| crystal | space group | theory | remark | volume [Å³ per atom] |
|---|---|---|---|---|
| FeNiO2 | Fd-3m, #227 | MACE-MPA-0 (machine-learned potential) | not the ground state | 10.2 |